First-principles data

ordered Ta0.5Nb0.5N (space group Imm2, orthorhombic)
functional: PET-MAD-S 1.6 (machine-learned potential)
B0: 274 GPa

NaLiC2 (space group Imm2), (100) surface, 6.1 Å film
functional: GGA-PBEsol
E_vac − E_CBM: 1.73 eV